First-principles data

| compound | case | method | remark | result |
|---|---|---|---|---|
| free-standing HfO2 slab (parent phase: polar orthorhombic Pca21, orientation: (001), cation layers: 6) | polar axis c, 1×2 cell, with 2 × (OH⁻ added on the positive face and H⁺ added on the negative face), doped with 1 Be for Hf and 1 O vacancy per 52 Å² cell, dopants in the middle layers | one-shot HSE06 on r²SCAN+rVV10 orbitals and geometries | not checked against measurements; the doped film is only metastable; sensitive to the arrangement of H; the k-mesh can miss a band edge | ionization potential of the positively poled surface 7.61 eV; VBM depth below the vacuum level of the negative polar face 6.04 eV; E_vac − E_CBM at the positive polar face 2.90 eV; EA (negative polar face) 1.32 eV; calculated band gap (counting any surface states) 4.71 eV |
| amorphous 1:1:2 indium-gallium-zinc oxide | O atom (neighbours Ga at 1.85 Å (which has 4 O), Zn at 1.90 Å (4 O), Zn at 1.93 Å (3 O); 2.53 Å from the defect) with the most spin in its sphere at an O vacancy holding two H (charge +1; as two H on metals; the missing O was bonded to 1 In and 3 Zn; nearest metals Zn at 1.8 Å, Zn at 2.1 Å, In at 2.1 Å, Zn at 2.6 Å and Zn at 3.5 Å) | LAK on r²SCAN geometries | a learned potential made the glass; this form is never the stable one in HSE06 | contact hyperfine parameter for O-17 -35.5 MHz; principal ¹⁷O HFCC (smallest in magnitude) -15.9 MHz; ¹⁷O hyperfine principal value (intermediate in magnitude) -15.9 MHz; largest-magnitude principal value of the ¹⁷O hyperfine tensor -74.7 MHz |